Task: estimate the ωB97M-V/C-PCM//B3LYP-D4 result for hydrolytic cleavage of the silicon–carbon bond in Si(CH2SiH3)(OH)2-CH2SiH3 (a molecular model for SiC or SiCO) by H3O⁺ in aqueous acid (extra explicit H2O: 3, etchant: 1 mol/L, pathway: direct, no adduct) (remark: this method missed its lab check; no saddle was found, so a constrained structure stands in for it; probably too high, as the hydronium must stay beside the bond).
Answer: Gibbs energy of the second transition state relative to the separated reactants (Si-O forms and Si-C breaks, 25 °C) 151.5 kJ/mol

Q: What does ωB97M-V/SMD//B3LYP-D4 give for the aqueous oxidation of the Si-Si bond of SiHF-Si on an edge of a ten-atom cage cut from silicon and capped with H, as on a (100) face (a cluster model of silicon) by peracetic acid (stepwise oxidative pathway, 1 M etchant, 3 added explicit waters) (remark: this method missed its lab check; a structure keeps a stray imaginary mode)?
A: The Gibbs energy of the second transition state relative to the separated reactants (Si-O forms, Si-Si breaks, O-O breaks and 2 H transfers, 25 °C) is 66.3 kJ/mol.

Q: What does ωB97M-V/C-PCM//B3LYP-D4 give for aqueous H2O2 oxidation of the Si-C bond in a Si(OSiH3)3-CH3 cluster representing low-k SiCOH (stepwise oxidative pathway, 1 M etchant, 3 added explicit waters) (remark: this method missed its lab check; probably too high, as this functional overestimates saddles with a long O-O bond)?
A: The Gibbs energy of the second transition state relative to the separated reactants (C-O forms, Si-C breaks and O-O breaks, 25 °C) is 179.5 kJ/mol.

Task: estimate the ωB97M-V/SMD//B3LYP-D4 result for rupture of the Si–O bond of Si(OSiH3)(OH)2-OSiH3 (a molecular model of SiO2) by H2PO4⁻-assisted water attack in aqueous medium (3 additional explicit H₂O, etchant at 1 mol L⁻¹, associative reaction path) (remark: this method missed its lab check; in ωB97M-V/SMD it lies below a neighboring minimum, so is no barrier from that side).
Answer: Gibbs energy of the second transition state relative to the separated reactants (H transfer, 25 °C) 55.7 kJ/mol

Q: What does PBE0-D3(BJ)/SMD//B3LYP-D4 give for acid hydrolysis of the Si–O bond in the low-k organosilicate cluster model Si(OSiH3)(CH3)2-OSiH3 by aqueous H3O⁺ (3 additional explicit H₂O, etchant at 1 mol L⁻¹, associative reaction path) (remark: this method missed its lab check; in ωB97M-V/SMD it lies below a neighboring minimum, so is no barrier from that side; probably too high, as the hydronium must stay beside the bond)?
A: The Gibbs energy of the second transition state relative to the separated reactants (Si-O breaks, 25 °C) is 83.9 kJ/mol.

Task: estimate the ωB97M-V/SMD//B3LYP-D4 result for aqueous Si-N acid hydrolysis of Si(OH)3-NH2 (SiN cluster model) with H3O⁺ (4 additional explicit H₂O, etchant at 1 mol L⁻¹, associative reaction path) (remark: this method missed its lab check; in ωB97M-V/SMD it lies below a neighboring minimum, so is no barrier from that side).
Answer: Gibbs energy of the second transition state relative to the separated reactants (H transfer, 25 °C) -12.3 kJ/mol

Task: estimate the r²SCAN-D4/SMD//B3LYP-D4 result for the wet-etch step in which H3PO4 in water breaks the Sn-O bond of the SnO2 cluster model Sn(OH)3-OSn(OH)3 (1 M etchant, 3 more waters treated explicitly, bond from the metal to the incoming group forms first) (remark: this method missed its lab check; in ωB97M-V/SMD it lies below a neighboring minimum, so is no barrier from that side; includes the metal's uptake of water; the metal may hold too few waters; forms with a further bridge, which can be much lower, were left out).
Answer: Gibbs energy of the second transition state relative to the separated reactants (2 H transfers, 25 °C) -69.9 kJ/mol and Gibbs energy of the third transition state relative to the separated reactants (Sn-O breaks, 25 °C) -70.9 kJ/mol

Q: What does PBE0-D3(BJ)/SMD//B3LYP-D4 give for the reaction in which water breaks the Si-H bond of aqueous SiH2F-H (3 additional explicit water molecules, pure water, associative mechanism) (remark: this method missed its lab check; in ωB97M-V/SMD it lies below a neighboring minimum, so is no barrier from that side)?
A: The Gibbs energy of the second transition state relative to the separated reactants (2 H transfers, 25 °C) is 50.9 kJ/mol.

Task: estimate the ωB97M-V/SMD//B3LYP-D4 result for the aqueous cleavage of the Si-C bond of Si(CH2SiH3)2F-CH2SiH3 (a cluster model of SiC or SiCO) by water (3 further explicit waters, in pure water, associative path) (remark: this method missed its lab check; in ωB97M-V/SMD it lies below a neighboring minimum, so is no barrier from that side).
Answer: Gibbs energy of the second transition state relative to the separated reactants (H transfer, 25 °C) 109.7 kJ/mol

Q: What does ωB97M-V/C-PCM//B3LYP-D4 give for the aqueous cleavage of the B-O bond of B(OH)2-OSi(OH)3 (a cluster model of borosilicate glass) by H3PO4 with H3O⁺ (3 further explicit waters, etchant at 1 mol/L, its parts already together, associative path) (remark: this method missed its lab check; in ωB97M-V/SMD it lies below a neighboring minimum, so is no barrier from that side)?
A: The Gibbs energy of the second transition state relative to the separated reactants (H transfer, 25 °C) is 61.3 kJ/mol and the Gibbs energy of the third transition state relative to the separated reactants (B-O breaks, 25 °C) is 54.7 kJ/mol.

Q: What does r²SCAN-D4/SMD//B3LYP-D4 give for Si-Si scission by F⁻(aq) (Si model cluster: Si(SiH3)2(OH)-SiH3) (6 additional explicit H₂O, etchant at 1 mol L⁻¹, associative reaction path) (remark: this method missed its lab check; no saddle was found, so a constrained structure stands in for it)?
A: The Gibbs energy of the second transition state relative to the separated reactants (Si-Si breaks, 25 °C) is 67.2 kJ/mol.

Task: estimate the ωB97M-V/SMD//B3LYP-D4 result for Si-Si scission by F⁻(aq) (Si model cluster: Si(SiH3)F2-SiH3) (3 additional explicit H₂O, etchant at 1 mol L⁻¹, associative reaction path) (remark: this method missed its lab check; no saddle was found, so a constrained structure stands in for it).
Answer: Gibbs energy of the second transition state relative to the separated reactants (Si-Si breaks, 25 °C) 42.7 kJ/mol

Q: What does PBE0-D3(BJ)/SMD//B3LYP-D4 give for Ge–Ge bond scission in the Ge model cluster GeH(GeH3)F–GeH3 by F⁻(aq) (3 additional explicit H₂O, etchant at 1 mol L⁻¹, associative reaction path) (remark: this method missed its lab check; in ωB97M-V/SMD it lies below a neighboring minimum, so is no barrier from that side)?
A: The Gibbs energy of the second transition state relative to the separated reactants (Ge-O forms and Ge-Ge breaks, 25 °C) is 127.1 kJ/mol.

Task: estimate the PBE0-D3(BJ)/SMD//B3LYP-D4 result for the joint attack of HF and H3O⁺ in water that cleaves the Ge–O bond of Ge(OH)3-OSiH3 (a molecular model of SiGe oxide) (explicit solvation by 3 extra waters, 1 molar etchant in preassociated form, associative channel) (remark: this method missed its lab check; in ωB97M-V/SMD it lies below a neighboring minimum, so is no barrier from that side).
Answer: Gibbs energy of the second transition state relative to the separated reactants (H transfer, 25 °C) 23.6 kJ/mol

Task: estimate the r²SCAN-D4/SMD//B3LYP-D4 result for aqueous-phase scission of the gallium–arsenic bond in GaCl2(H2O)-AsH2 (a molecular model for GaAs) by the OH⁻ ion (3 more waters included explicitly, 1 mol dm⁻³ etchant, proceeds by hydrolysis) (remark: this method missed its lab check; in ωB97M-V/SMD it lies below a neighboring minimum, so is no barrier from that side; includes the metal's uptake of water; the metal may hold too few waters).
Answer: Gibbs energy of the second transition state relative to the separated reactants (H transfer, 25 °C) 6.5 kJ/mol

Task: estimate the ωB97M-V/SMD//B3LYP-D4 result for the aqueous cleavage of the Si-Sb bond of SiH2(OH)-SbH2 (a cluster model of antimony-doped silicon) by HF2⁻ (3 additional explicit H₂O, etchant at 1 mol L⁻¹, associative reaction path) (remark: this method missed its lab check; in ωB97M-V/SMD it lies below a neighboring minimum, so is no barrier from that side).
Answer: Gibbs energy of the second transition state relative to the separated reactants (Si-Sb breaks and H transfer, 25 °C) 26.2 kJ/mol

Q: What does r²SCAN-D4/SMD//B3LYP-D4 give for the Si–Cl bond-breaking reaction in water between H3PO4 and the Si(SiH3)3–Cl cluster model of halogen-etched Si (3 additional explicit H₂O, etchant at 1 mol L⁻¹, associative reaction path) (remark: this method missed its lab check; no saddle was found, so a constrained structure stands in for it)?
A: The Gibbs energy of the second transition state relative to the separated reactants (Si-Cl breaks, 25 °C) is 70.6 kJ/mol.

Task: estimate the r²SCAN-D4/SMD//B3LYP-D4 result for Si–Si bond cleavage in the SiGe cluster model Si(GeH3)(SiH3)(OH)-SiH3 by HF2⁻ in aqueous solution (3 additional explicit H₂O, etchant at 1 mol L⁻¹, associative reaction path) (remark: this method missed its lab check; no saddle was found, so a constrained structure stands in for it).
Answer: Gibbs energy of the second transition state relative to the separated reactants (Si-Si breaks, 25 °C) 70.4 kJ/mol

Q: What does r²SCAN-D4/SMD//B3LYP-D4 give for the aqueous cleavage of the Si-O bond of Si(OH)2-O in the ring Si(OH)2O(Si(OH)2O) (a cluster model of strained SiO2) by acid hydrolysis with H3O⁺ (3 additional explicit H₂O, etchant at 1 mol L⁻¹, associative reaction path) (remark: this method missed its lab check; the vibrations don't confirm a saddle; probably too high, as the hydronium must stay beside the bond)?
A: The Gibbs energy of the second transition state relative to the separated reactants (Si-O breaks and 2 H transfers, 25 °C) is 42.6 kJ/mol.

Task: estimate the LC-ωPBE-D3(BJ)/SMD//B3LYP-D4 result for the reaction of the silicon oxynitride model cluster Si(NHSiH3)(OSiH3)(OH)-OSiH3 with H3PO4 in water to break the Si–O bond (3 additional explicit H₂O, etchant at 1 mol L⁻¹, associative reaction path) (remark: this method missed its lab check; in ωB97M-V/SMD it lies below a neighboring minimum, so is no barrier from that side).
Answer: Gibbs energy of the second transition state relative to the separated reactants (2 H transfers, 25 °C) 49.8 kJ/mol

Task: estimate the ωB97M-V/C-PCM//B3LYP-D4 result for acid-promoted hydrolysis of the Ge–N linkage in Ge(OH)3-NH2, a molecular model of surface-oxidised germanium nitride, by H3O⁺ in the aqueous phase (3 additional explicit H₂O, etchant at 1 mol L⁻¹, associative reaction path) (remark: this method missed its lab check; in ωB97M-V/SMD it lies below a neighboring minimum, so is no barrier from that side).
Answer: Gibbs energy of the second transition state relative to the separated reactants (H transfer, 25 °C) -16.2 kJ/mol

Task: estimate the PBE0-D3(BJ)/SMD//B3LYP-D4 result for the aqueous cleavage of the Si-O bond of SiF3-OSO2OH (a cluster model of SiO2 in sulfuric acid) by HF with H3O⁺ (explicit solvation by 3 extra waters, 1 molar etchant in preassociated form, associative channel) (remark: this method missed its lab check; in ωB97M-V/SMD it lies below a neighboring minimum, so is no barrier from that side).
Answer: Gibbs energy of the second transition state relative to the separated reactants (Si-O breaks, 25 °C) -23.5 kJ/mol

Q: What does r²SCAN-D4/SMD//B3LYP-D4 give for the wet-etch step in which HBr in water breaks the Mo-O bond of the MoO3 cluster model MoO2(OH)-OMoO2OH (3 additional explicit water molecules, 1 M preassociated etchant, incoming ligand binds to the metal first) (remark: this method missed its lab check; the vibrations don't confirm a saddle; includes the metal's uptake of water; the metal may hold too few waters; forms with a further bridge, which can be much lower, were left out)?
A: The Gibbs energy of the second transition state relative to the separated reactants (Mo-O breaks, 25 °C) is 32.0 kJ/mol.

Q: What does ωB97M-V/SMD//B3LYP-D4 give for the aqueous cleavage of the Ge-O bond of Ge(OH)3-OH by H2O2 (keeping its O-O bond) (3 additional explicit H₂O, etchant at 1 mol L⁻¹, associative reaction path) (remark: this method missed its lab check; in ωB97M-V/SMD it lies below a neighboring minimum, so is no barrier from that side)?
A: The Gibbs energy of the second transition state relative to the separated reactants (H transfer, 25 °C) is 48.8 kJ/mol.